First-principles data

monoclinic Cu2AuPdLu4 (Pm) by PBEsol -> volume 20 Å^3/atom